LAK on r2SCAN geometries predicts that an O atom (of a hydroxyl; neighbours Ga at 1.91 Å (which has 5 O), In at 2.37 Å (6 O); H at 0.974 Å; 0.97 Å from the defect) at interstitial H (charge +1; as a hydroxyl; nearest metals Ga at 2.3 Å, Ga at 2.6 Å, In at 2.6 Å, In at 3.0 Å and Ga at 3.0 Å) in amorphous InGaZnO_x (In/Ga/Zn molar ratio 2/3/1) (remark: such values missed their lab check; a learned potential made the glass; the sign means little, as η is near 1) has a ¹⁷O QCC (C_Q) of 6.15 MHz and a quadrupolar asymmetry of 0.97. LAK on r2SCAN geometries gives an O atom (bonded to 4 Zn at 1.95 to 2.05 Å) in amorphous InGaZnO_x (In/Ga/Zn molar ratio 2/1/3) (defect-free, melt-quenched sample 7) (remark: such values missed their lab check; a learned potential made the glass) a ¹⁷O QCC (C_Q) of 2.06 MHz.